DFT results

monoclinic HfO2 (P21/c), Ba atom occupying a Hf lattice site adjacent to a Nb atom occupying a Hf lattice site, charge -2, spin 1/2, about C1 symmetry, nucleus: O with 1 Hf at 1.99 Å, 1 Nb at 1.99 Å and 1 Ba at 2.55 Å, 1.99 Å from the atom with the most spin
functional: PBEsol on HSE06 geometries
remark: the sign means little, as η is near 1
quadrupolar coupling constant χ of oxygen-17: -1.70 MHz

α-Al2O3, Cl atom occupying an O lattice site adjacent to a F atom occupying an O lattice site, charge +1, spin 1/2, about C1 symmetry, nucleus: O with 4 Al at 1.87 to 1.99 Å, 3.9 Å from the atom with the most spin
functional: DD-PBE0 on HSE06 geometries
remark: this charge is never the stable one; the sign means little, as η is near 1
quadrupolar coupling constant χ of oxygen-17: 2.61 MHz